Simulation summary

Crystal  Symmetry  System  Functional  Result
SrLaPd2As2  C2/m  -  r2SCAN  density of states N(E) averaged over approximately EF ± 0.4 eV 0.299 states/eV per atom
LaCd2  P6/mmm  -  rSCAN  density of states N(E) averaged over approximately EF ± 0.4 eV 0.728 states/eV per atom
CrIr  P4/mmm  -  r2SCAN  density of states N(E) averaged over approximately EF ± 0.4 eV 0.970 states/eV per atom; highest zone-center phonon frequency of the computed cell 225.8 cm⁻¹
ScVO2Br2  Pmm2  -  TASK  density of states N(E) averaged over approximately EF ± 0.4 eV 0.336 states/eV per atom; DOS spin polarization near EF 100 %; maximum local spin moment 2.051 Bohr magnetons
ordered Mg0.25Cd1.75C  P-43m  -  HISS  density of states N(E) averaged over approximately EF ± 0.4 eV 0.047 states/eV per atom; highest zone-center phonon frequency of the computed cell 456.0 cm⁻¹
Hf8Rh2AgAu  I4/mmm  -3% biaxial strain in the (110) plane  HISS  density of states N(E) averaged over approximately EF ± 0.4 eV 0.404 states/eV per atom; energy difference ΔE with respect to the unstrained lattice 24.04 meV per atom; average of the two in-plane principal stresses (tension taken as positive) -7.566 GPa
Cr3WSi8  C222  -  LAK  density of states N(E) averaged over approximately EF ± 0.4 eV 0.247 states/eV per atom
W2C  I4/mcm  -  r2SCAN  density of states N(E) averaged over approximately EF ± 0.4 eV 0.478 states/eV per atom; highest zone-center phonon frequency of the computed cell 676.7 cm⁻¹
Mg4CuAg3Sb4  P-43m  -  r2SCAN  density of states N(E) averaged over approximately EF ± 0.4 eV 0.105 states/eV per atom; polycrystalline shear modulus in the Voigt-Reuss-Hill approximation 26.48 GPa; Hill Young's modulus EH 70.26 GPa; highest zone-center phonon frequency of the computed cell 201.0 cm⁻¹; MgAgSb–MgCuSb mixing energy (F-43m endmembers as reference) 2.781 meV per atom; Voigt-Reuss-Hill Poisson ratio ν_VRH 0.327
Mg2Zn4Sb3As  Cm  -  HSE06  density of states N(E) averaged over approximately EF ± 0.4 eV 0.091 states/eV per atom
Ti2BiAs3  Fmm2  -  r2SCAN  density of states N(E) averaged over approximately EF ± 0.4 eV 0.294 states/eV per atom; highest zone-center phonon frequency of the computed cell 316.4 cm⁻¹
YRu2GeAs  I4mm  -  PBEsol+SOC  density of states N(E) averaged over approximately EF ± 0.4 eV 0.424 states/eV per atom
MoP  P-6m2  -  r2SCAN  density of states N(E) averaged over approximately EF ± 0.4 eV 0.392 states/eV per atom; polycrystalline shear modulus in the Voigt-Reuss-Hill approximation 145.4 GPa; Hill Young's modulus EH 360.3 GPa; elastic stiffness coefficient c11 364.8 GPa; elastic stiffness coefficient c12 125.1 GPa; elastic stiffness coefficient c13 152.2 GPa
In2Sn2BiSb  P-4m2  -  r2SCAN+rVV10+SOC  density of states N(E) averaged over approximately EF ± 0.4 eV 0.449 states/eV per atom
Y2LuRu2In  I4/mmm  -  r2SCAN  density of states N(E) averaged over approximately EF ± 0.4 eV 0.469 states/eV per atom; highest zone-center phonon frequency of the computed cell 209.7 cm⁻¹; Y3Ru2In–Lu3Ru2In mixing energy (P4/mmm endmembers as reference) 9.850 meV per atom
ZrCo2Sn  I4/mmm  -  PBEsol  density of states N(E) averaged over approximately EF ± 0.4 eV 0.477 states/eV per atom; DOS spin polarization near EF 2.99 %; maximum local spin moment 1.063 Bohr magnetons